Simulation summary

formula & space group & system & theory & remark & result \\
\hline
Nb$_7$Ru$_6$B$_8$ & P6/m & crystal structure from r2SCAN & PBEsol + Boltzmann transport with a constant mean free path & the same calculation in r2SCAN missed its lab check; a component's sign depends on the scattering that is assumed; so anisotropic that a polycrystal's value can lie far from the mean & weak-field ordinary Hall coefficient at 295 K with the magnetic field along the a axis 1.47 ×10⁻¹⁰ m³/C; low-field ordinary R$_H$ (295 K, H ∥ c) -12.6 ×10⁻¹⁰ m³/C; orientationally averaged weak-field ordinary Hall coefficient at 295 K -3.22 ×10⁻¹⁰ m³/C \\
a free-standing (001) film of 6 cation layers cut from monoclinic (P21/c) ZrO2 & - & with 1 × (O added as a peroxide) on each face per 27 Å² cell & r2SCAN+rVV10 & not checked against measurements & average metal–oxygen bond distance for surface O bonded to 2 cations 2.03 Å; ⟨q$_{Bader}$⟩ of surface O_2c -1.25 e; average metal–oxygen bond distance for surface O bonded to 3 cations 2.07 Å; ⟨q$_{Bader}$⟩ of surface O_3c -1.28 e; average metal–oxygen bond distance for surface O bonded to 4 cations 2.25 Å; ⟨q$_{Bader}$⟩ of surface O_4c -1.36 e \\
wurtzite ZnO (10$\bar{1}$0) slab model (space group P63mc, 6 cation layers, no substrate) & - & uncapped, biaxial strain: -2% & r2SCAN+rVV10 & not checked against measurements & surface energy per unit area (mean of both faces, relative to the equally strained crystal) 1.40 J m⁻²; energy relative to the bulk wurtzite (P63mc) phase without strain 245.9 meV per cation; energy of the equally strained crystal that it was cut from relative to the bulk wurtzite (P63mc) phase without strain 10.4 meV per cation; abs(E$_{vac}$(top face) − E$_{vac}$(bottom face)) 0.02 eV \\
biaxially strained (−3.0%) clean Ge(001)-(2×1) & - & reaction SiHCl3(g) → SiHCl2* + Cl* (dissociative adsorption; the two halves go to the two atoms of one dimer) at whichever two nearby dimer atoms give the lowest path (bare Ge and bare Ge), slab model with a 2.41 nm² lateral cell & RPBE//r2SCAN+rVV10 & not checked against measurements & reactant adsorption energy (negative if bound) 0.18 eV; overall reaction energy, from the separated reactants to the product -0.58 eV \\
a shorted capacitor of polar (Pca21) HfO2 (001) between N-ended WN(0001) electrodes & - & 8 cation planes thick, NiAs-type WN strained to fit the film, abrupt single-domain model, polarization counted from cubic fluorite & HSE06 band edges on the r2SCAN+rVV10 line-up & this method missed its lab check; the electrode is strained by up to 6.7%; an electrode reconstructed & φ$_{Bn}$ at the interface where P points from the electrode into the film 2.38 eV; electron barrier height for polarization directed toward the interface 4.94 eV; hole Schottky barrier height with polarization pointing away from the interface 3.88 eV; hole Schottky barrier height with polarization pointing toward the interface 1.32 eV \\
the gas-phase ion-pair formation e⁻ + TaCl4(OSiH3) → TaCl3(OSiH3)⁺ + Cl⁻ + e⁻ & - & - & B2GP-PLYP-D3(BJ)//ωB97X-D3(BJ) & not checked against measurements & 0 K thermochemical threshold energy 6.83 eV \\
monoclinic HfO2 & P21/c & interstitial N, net spin 0 μB at charge -1 and 1 μB at charge -2 & hybrid DFT (HSE06) & one charge is never the lowest (negative U) & trap level E$_t$ − E$_v$ (-1/-2) 4.49 eV; trap depth E$_c$ − E$_t$ (-1/-2) 1.23 eV \\
4H-SiC & P6$_3$mc & V$_\text{C}$ defect, 4H polytype, charge +2, on the C site with 4 Si at 1.89 Å, atom: C with 4 Si at 1.85 to 1.92 Å, 3.1 Å from the defect & r2SCAN ΔSCF & such values missed their lab check & C 1s BE shift referenced to the same crystallographic site in the pristine host 0.95 eV; ΔE$_B$(C 1s) relative to the perfect-crystal C site average 0.98 eV; C 1s BE shift due to initial-state effects, relative to the same lattice site in the pristine bulk 1.06 eV; core-hole screening component of the carbon 1s XPS chemical shift vs. the same crystallographic site in the defect-free crystal -0.11 eV \\